DFT results

revTPSS run on Y6SbAs3Se2 [#5] finished: D(E) averaged from about 0.4 eV below to about 0.4 eV above EF = 0.290 states/eV per atom
hybrid DFT (HSE06) run on BiCdCs [#129], +1.8% shear, axes [100] and [001] finished: calculated Eg = 0.00 eV